First-principles data

Within r²SCAN, Ge substituting for Al at the Σ5 (310)[001] symmetric tilt grain boundary in RhAl with the CsCl structure (most energetically favourable site, 1 impurity atom per 0.84 nm²) is found to have a shortest Ge–Rh interatomic distance involving the solute of 2.51 angstrom, a shortest Ge–Al interatomic distance involving the solute of 2.55 angstrom, a Bader partial charge of the Ge impurity atom of -0.02 e and a Voronoi volume of the Ge solute of 14.2 Å³.